Simulation summary

BaPbTi2O6 (I4mm) was studied in r²SCAN, where its incompressibility equals 88 GPa.